ScInN2 in P4/mmm by DFT (PBEsol) (remark: doubtful: it includes the strain energy of another functional's geometry) -> energy of mixing from InN and ScN in the Fm-3m structure 75.52 meV/atom